Simulation summary

GeSi5N8 in I-4, Ga incorporated on the Si sublattice (Ga(Si)) (site 2 of 2), 1 in 10 by DFT (PBE) -> a-axis lattice constant 6.597 Å, unit cell dimension c 6.617 Å, average bond length at the dopant site (4 nearest neighbors) 1.921 Å, atomic volume change ΔΩ/Ω0 2.251 %
TiCs2BrICl4 in I4mm by DFT-LDA -> a-axis lattice constant 7.392 Å, unit cell dimension c 9.629 Å, mass per unit volume 4.180 g/cm³, average nearest-neighbour interatomic distance 2.655 Å, minimum interatomic distance 2.317 Å
tungsten tetraboride in Immm, C incorporated on the B sublattice (C(B)), under +1.5% of biaxial strain in the (001) plane, 1 in 32 by DFT (PBEsol) -> a-axis lattice constant 3.002 Å, unit-cell edge length b 5.026 Å, unit cell dimension c 5.736 Å, average bond length at the dopant site (4 nearest neighbors) 1.888 Å, atomic volume change ΔΩ/Ω0 -0.297 %
Sc3In2N5 in C2/m, Zn substituting for In, 1 in 6 by DFT (PBE) -> a-axis lattice constant 10.66 Å, unit-cell edge length b 3.256 Å, unit cell dimension c 7.939 Å, average bond length at the dopant site (6 nearest neighbors) 2.328 Å, atomic volume change ΔΩ/Ω0 -1.139 %
B4 magnesium oxide by r2SCAN meta-GGA -> a-axis lattice constant 3.285 Å, unit cell dimension c 5.023 Å
GaAlPAs in R3m by DFT (PBE) -> a-axis lattice constant 3.979 Å, unit cell dimension c 19.44 Å, mass per unit volume 3.786 g/cm³, average nearest-neighbour interatomic distance 2.409 Å, average distance d_avg from Al to the 4 nearest atoms 2.433 Å, average distance d_avg from Ga to the 4 nearest atoms 2.437 Å
Ga4PAs3 in R3m, Si incorporated on the Ga sublattice (Si(Ga)) (site 4 of 4), under -0.5% of biaxial strain in the (0001) plane ({111} on the underlying cubic axes), 1 in 16 by DFT (PBE) -> a-axis lattice constant 4.001 Å, unit cell dimension c 39.53 Å, average bond length at the dopant site (4 nearest neighbors) 2.394 Å, atomic volume change ΔΩ/Ω0 0.243 %
CdMgSe2 in I-42d by DFT (PBEsol) -> a-axis lattice constant 6.028 Å, unit cell dimension c 11.96 Å